DD-r²SCANH with spin-orbit coupling predicts that Li1 Lu1 S2 (P-3m1) has a bandgap difference (lowest direct − fundamental, DD-r2SCANH) of 0.85 eV.

PBE gives S8 Ti5 (C2/m) an E_form of -1.41 eV/atom.

r2SCAN predicts that Pd1 Y1 Zn2 (Cmcm) has an energy relative to competing phases of 19 meV per atom and a density of states at the Fermi level of 0.55 per eV per atom.

r2SCAN predicts that Gd2 Pb1 Pt2 (P4/mbm) has a magnetization M of 0.00 μB/atom.